Calculated properties

Task: estimate the SCAN result for L12 CrNi₃ (remark: doubtful: it includes the strain energy of another functional's geometry).
Answer: E_f 0.0 eV per atom

Task: estimate the DFT-LDA result for monoclinic LiCu₂VSeS₃ (Cm, monoclinic).
Answer: E_f -0.8 eV per atom

Q: What does HSE06 hybrid DFT give for TiPtSi (P63mc) (remark: doubtful: it includes the strain energy of another functional's geometry)?
A: The E_f is -1.1 eV per atom.

Q: What does r2SCAN meta-GGA give for CuMn2SnO6 (R3)?
A: The E_f is -1.7 eV per atom.

Q: What does MACE-MPA-0 (machine-learned potential) give for GaAl2B2N5 (Cm)?
A: The E_f is -0.9 eV per atom.

Task: estimate the DFT (PBEsol) result for orthorhombic Ga₃AlSb₂As₂ (Pmm2, orthorhombic).
Answer: E_f -0.2 eV per atom

Task: estimate the HSE06 hybrid DFT result for monoclinic Mg₂Cd₄TeSSe₄ (C2/m, monoclinic).
Answer: E_f -0.8 eV per atom

Q: What does r2SCAN meta-GGA give for PtPd3 (Cmmm)?
A: The E_f is 0.0 eV per atom.

Task: estimate the r2SCAN meta-GGA result for BaPdTe2O6 (C2/c).
Answer: E_f -1.5 eV per atom

Task: estimate the TPSS result for hexagonal LaPtP (P6̄m2, hexagonal).
Answer: E_f -1.4 eV per atom

Q: What does DFT-LDA give for trigonal Pb₂SiGe₂C (P3m1, trigonal)?
A: The E_f is 0.6 eV per atom.

Q: What does HSE06 hybrid DFT give for tetragonal MnCo₂AgN (P4/mmm, tetragonal)?
A: The E_f is -0.1 eV per atom.